LDA predicts that CoPdSi2 in P21 has a near-Fermi-level density of states (DOS, window half-width ≈ 0.2 eV) of 0.411 states/eV per atom.
r2SCAN gives BaZrAl$_{8}$ in #12 ([010] axis strained by +3.6%, remaining dimensions unchanged) a near-Fermi-level density of states (DOS, window half-width ≈ 0.2 eV) of 0.362 states/eV per atom and a uniaxial stress (tension positive) of 3.355 GPa.
PBE gives CuAuO2 in R-3m (on the lattice of CuScO2) a near-Fermi-level density of states (DOS, window half-width ≈ 0.2 eV) of 0.759 states/eV per atom and a mean Fermi velocity ⟨v$_{F}$⟩ of 2.296 10⁵ m/s.
LDA predicts that a nanosheet of PbGeSe$_{2}$Te has a near-Fermi-level density of states (DOS, window half-width ≈ 0.2 eV) of 0.765 states/eV per atom.
SCAN predicts that TiTa2Si6 in C222 has a near-Fermi-level density of states (DOS, window half-width ≈ 0.2 eV) of 0.222 states/eV per atom.
PBEsol gives Si$_{5}$C$_{3}$Ge$_{2}$ in #160 (under biaxial strain of +1% in the (0001) plane) a near-Fermi-level density of states (DOS, window half-width ≈ 0.2 eV) of 0.221 states/eV per atom.
PBE+D3(BJ) predicts that CuMg$_{4}$As$_{3}$ in #187 (at 2 gigapascals) has a near-Fermi-level density of states (DOS, window half-width ≈ 0.2 eV) of 0.188 states/eV per atom.
PBEsol gives K2BiNbO6 in Pm (on the lattice of K2TaNbO6) (remark: doubtful) a near-Fermi-level density of states (DOS, window half-width ≈ 0.2 eV) of 0.056 states/eV per atom.
r2SCAN gives ordered Hg$_{0.75}$Zn$_{0.25}$ in #139 a near-Fermi-level density of states (DOS, window half-width ≈ 0.2 eV) of 0.295 states/eV per atom.
LDA predicts that YPtMg in P-62m has a near-Fermi-level density of states (DOS, window half-width ≈ 0.2 eV) of 0.751 states/eV per atom.
r2SCAN predicts that A15 Ti$_{3}$Hg has a near-Fermi-level density of states (DOS, window half-width ≈ 0.2 eV) of 0.756 states/eV per atom.
PBEsol gives calcium copper oxychloride (Ca$_{2}$CuO$_{2}$Cl$_{2}$) in #139 (+2.4% shear deformation between [110] and [001]) a near-Fermi-level density of states (DOS, window half-width ≈ 0.2 eV) of 0.122 states/eV per atom, a total energy per atom referenced to zero strain of 0.800 meV/atom and a shear stress of 0.679 GPa.
PBEsol predicts that Ni$_{3}$Ag$_{3}$Sn$_{2}$ in #99 (at 6 gigapascals) has a near-Fermi-level density of states (DOS, window half-width ≈ 0.2 eV) of 0.552 states/eV per atom.
r2SCAN gives Cd$_{2}$LiGe in #216 (at 3 gigapascals) a near-Fermi-level density of states (DOS, window half-width ≈ 0.2 eV) of 0.342 states/eV per atom and a mean Fermi velocity ⟨v$_{F}$⟩ of 10.04 10⁵ m/s.
PBEsol predicts that HfW in #221 has a near-Fermi-level density of states (DOS, window half-width ≈ 0.2 eV) of 1.523 states/eV per atom, a mean Fermi velocity ⟨v$_{F}$⟩ of 5.152 10⁵ m/s and a structural energy difference relative to the P4/mmm form of -161.0 meV/atom.
PBE gives NbTaZr2Si4 in Pmmm (on the lattice of NbTaV2Si4) a near-Fermi-level density of states (DOS, window half-width ≈ 0.2 eV) of 0.455 states/eV per atom.
LDA predicts that TiNb$_{3}$Li$_{4}$ in #229 (under biaxial strain of -1% in the (111) plane) has a near-Fermi-level density of states (DOS, window half-width ≈ 0.2 eV) of 0.526 states/eV per atom, a total energy per atom referenced to zero strain of 1.847 meV/atom and an average of the two in-plane principal stresses (tension taken as positive) of -1.861 GPa.
WC gives RuNiGe$_{2}$ in #123 a near-Fermi-level density of states (DOS, window half-width ≈ 0.2 eV) of 0.563 states/eV per atom.
r2SCAN+D3(BJ) gives SnMoO5 in Amm2 (at 15 GPa) (remark: doubtful) a near-Fermi-level density of states (DOS, window half-width ≈ 0.2 eV) of 0.120 states/eV per atom.
PBE gives Hf$_{2}$Au in #139 (+1.5% (001) biaxial strain, out-of-plane dimension fixed) a near-Fermi-level density of states (DOS, window half-width ≈ 0.2 eV) of 0.388 states/eV per atom, a mean Fermi velocity ⟨v$_{F}$⟩ of 4.540 10⁵ m/s, a total energy per atom referenced to zero strain of 7.884 meV/atom and an average of the two in-plane principal stresses (tension taken as positive) of 4.120 GPa.
r2SCAN gives TaWC2 in P3m1 (-3.6% uniaxial strain along [1-100]) a near-Fermi-level density of states (DOS, window half-width ≈ 0.2 eV) of 0.556 states/eV per atom, a mean Fermi velocity ⟨v$_{F}$⟩ of 3.471 10⁵ m/s and a uniaxial stress (tension positive) of -3.624 GPa.
RPBE gives Ge$_{2}$SiC in #25 ([010] axis strained by +2%, remaining dimensions unchanged) a near-Fermi-level density of states (DOS, window half-width ≈ 0.2 eV) of 0.221 states/eV per atom and a mean Fermi velocity ⟨v$_{F}$⟩ of 8.854 10⁵ m/s.
RPBE gives Ta$_{2}$NbSi$_{6}$ in #21 a near-Fermi-level density of states (DOS, window half-width ≈ 0.2 eV) of 0.335 states/eV per atom.
WC gives niobium nitride (NbN) in #225 (at 12 gigapascals) a near-Fermi-level density of states (DOS, window half-width ≈ 0.2 eV) of 0.436 states/eV per atom and a mean Fermi velocity ⟨v$_{F}$⟩ of 8.795 10⁵ m/s.
r2SCAN predicts that CeFeCoP$_{2}$ in #119 has a near-Fermi-level density of states (DOS, window half-width ≈ 0.2 eV) of 1.054 states/eV per atom.
PW91 predicts that Mn6PtAl2 in P-62m (at 5 GPa) (remark: doubtful) has a near-Fermi-level density of states (DOS, window half-width ≈ 0.2 eV) of 1.136 states/eV per atom.
PBEsol gives MnRuSn$_{4}$ in #97 a near-Fermi-level density of states (DOS, window half-width ≈ 0.2 eV) of 0.532 states/eV per atom, a spin polarization near E$_{F}$ of -23.61 % and a maximum local spin moment of 2.800 μ_B.
vdW-DF-cx predicts that ordered TiSi$_{0.5}$Ge$_{0.5}$ in #12 (under biaxial strain of -3.6% in the (001) plane) has a near-Fermi-level density of states (DOS, window half-width ≈ 0.2 eV) of 0.483 states/eV per atom and a mean Fermi velocity ⟨v$_{F}$⟩ of 3.507 10⁵ m/s.
BLYP gives NiSi in P63/mmc (started as wurtzite) a near-Fermi-level density of states (DOS, window half-width ≈ 0.2 eV) of 0.571 states/eV per atom, a mean Fermi velocity ⟨v$_{F}$⟩ of 6.355 10⁵ m/s and a structural energy difference relative to the P213 form of 155.0 meV/atom.
PBE gives Sb$_{2}$FeAlO$_{6}$ in #12 a near-Fermi-level density of states (DOS, window half-width ≈ 0.2 eV) of 0.296 states/eV per atom and a spin polarization near E$_{F}$ of -63.36 %.
PBE predicts that Zr$_{2}$NbN$_{3}$ in #187 has a near-Fermi-level density of states (DOS, window half-width ≈ 0.2 eV) of 0.585 states/eV per atom.
PBEsol gives Zr6FeTe2 in P-62m (+3% uniaxial strain along [1-100]) a near-Fermi-level density of states (DOS, window half-width ≈ 0.2 eV) of 0.776 states/eV per atom and a total energy per atom referenced to zero strain of 8.619 meV/atom.